First-principles data

| formula | symmetry | case | functional | remark | result |
|---|---|---|---|---|---|
| CHCHCHCHC* dissociation into CHCHCHC* and CH* on the Al/Ir-terminated IrAl(110) surface | - | - | r²SCAN+rVV10//rev-vdW-DF2 | the same calculation in rev-vdW-DF2 missed its lab check | barrier height from the adsorbed reactant to the transition state 1.23 eV |
| reaction Rh(acac)(cod)* → Rh(CH3C(O)CHC(CH2)O)(cod)* + H* on Rh(111) precovered with 10.2 Si per nm² | - | 1.57 nm² cell, acac: acetylacetonate, cod: 1,5-cyclooctadiene | r²SCAN+rVV10//rev-vdW-DF2 | the same calculation in rev-vdW-DF2 missed its lab check on clean surfaces' barriers; the barrier may be far too high, as the path may not begin at the reactant's lowest pose; only an estimate, as no saddle converged; the slab's lower magnetic state isn't used | apparent activation energy relative to the gas-phase reactant -3.03 eV |
| amorphous SiO2 with 4.1 OH per nm² | - | H2O adsorbed on a full inhibitor layer of pivalic acid (bound by tBuCOOH + OH* → C5H9O2* + H2O; 2.8 per nm²), 1.45 nm² cell, gas at 10 Pa | transition-state theory on ωB97M-V//r²SCAN+rVV10 | r2SCAN+rVV10 missed its lab check on layers' densities and losses; one patch of a glass that a learned potential made; the slab has a lower form | log10 θ<sub>mol</sub>,eq (fractional, non-reactive) at 250 °C -6.2 |
| W | Im-3m | Al substituting for W at the unstable stacking fault for 1/2[11-1] slip on (112) | r2SCAN | not checked against measurements | segregation energy at the site closest to the fault plane (negative = bound) -0.654 eV |
| CHCHC_ads on ruthenium (0001) | - | - | RPBE//rev-vdW-DF2 | the same calculation in rev-vdW-DF2 missed its lab check | formation energy (reference species: CH<sub>4</sub>(g), H<sub>2</sub>(g)) 3.69 eV |
| solid-state SiCl<sub>4</sub> | - | molecular solid, space group: P21/c, formula units per primitive cell: 4, packing: hypothetical, from the Ge analog | rev-vdW-DF2 | - | ρ 2.018 g/cc; unique-axis lattice constant 6.314 Å; wavenumber of the lowest-lying optical phonon at the Brillouin zone center 34 cm^-1 |
| gaseous SiH2(NHMe2) | - | - | PBE0-D3(BJ) | - | Si-H bond distance, center to ligand 1.531 Å; Si-N bond distance, center to ligand 2.006 Å; IAO net atomic charge on the central silicon atom -0.01 e; net Bader charge on the Si center 1.38 e |
| anosovite-type Ta<sub>3</sub>N<sub>5</sub> | - | Ga dopant on a Ta site (Ga<sub>Ta</sub>), 8f Wyckoff site, 6 N neighbours, mean distance 2.09 Å | r2SCAN | this charge state isn't settled | shortest Ga–N bond length, q = +1 1.93 Å; off-center displacement of Ga (charge state +1) 0.26 Å; shortest Ga–N bond length, q = -2 1.92 Å; off-center displacement of Ga (charge state -2) 0.09 Å |